Calculated properties

* cubic KBH4 (F-43m), (110) surface, 4.7 Å thick: r²SCAN computed smallest direct gap 6.259 eV